Bi8SeS5Te6 (No. 6) by PET-MAD-S 1.6+D3(BJ) (machine-learned potential) → G_H 16.56 GPa, aggregate Young's modulus Y (VRH) 40.79 GPa, ω_max(Γ) of the simulation cell 252.2 cm-1, ΔH_mix relative to Bi4Se3Te3 (R3m) and Bi4S3Te3 (R3m) -2.087 meV/atom, Hill-averaged Poisson ratio 0.232